Q: What does WC give for the neutral Ni vacancy (V_{Ni}) in NiCoSi4 (R-3m) (24-atom cell, from the pure elements) (remark: doubtful: it includes the strain energy of another functional's geometry)?
A: The formation energy is 2.73 eV.

Q: What does PET-OMat-S (machine-learned potential) give for a neutral H interstitial in Ge2SiC3 (Cm) (36-atom cell, from the pure elements)?
A: The formation energy is 1.63 eV.

Q: What does DFT-PBE give for the neutral N vacancy (V_{N}) (site 1 of 4) in MoNbN2 (P3m1) (32-atom cell, from the pure elements)?
A: The formation energy is 1.56 eV.

Q: What does SevenNet-l3i5 (machine-learned potential) give for the neutral O vacancy (V_{O}) (site 4 of 8) in SnGeSi6O16 (C2) (24-atom cell, from the pure elements)?
A: The formation energy is 3.56 eV.